ordered Mg0.375Zn0.625S (space group P3m1), As_S (site 5 of 8), substituted fraction x = 1/24; DFT-LDA; net spin moment of the cell: 1 μB; largest spin moment on one atom: 0.576 μB
Be4Si4SbNAs6 (space group P1); r²SCAN (remark: doubtful: the gap is so narrow that the bands may be inverted); mean electron mass: 0.28 m_e
La2PdNiCu(010) (space group P21/m), thickness t = 8.3 Å; HSE; density of states within about 0.2 eV of the Fermi level: 0.552 states/eV per atom
Ru9Zn7Sb8 (space group Fm-3m); HSE; energy of formation: -0.31 eV/atom
CsAuC2 (space group P4/mmm), B_C, substituted fraction x = 1/32; r²SCAN; lattice constant a: 4.790 Å; lattice constant c: 5.204 Å; mean distance from the doped site to its nearest neighbour: 1.386 Å; change in volume per atom: 0.408 %
La2Rh3Zn (space group R-3m), neutral La-on-Rh antisite, 24-atom cell; r²SCAN; density of states within about 0.4 eV of the Fermi level: 0.540 states/eV per atom
NbMoS4, Al_Mo in a sheet, +4% in-plane biaxial strain, 16.7% Al doping; r2SCAN+rVV10; density of states within about 0.4 eV of the Fermi level: 0.360 states/eV per atom
SrCaRuCuO6 (space group R3); PBEsol+SOC; net moment: 0.10 μB/atom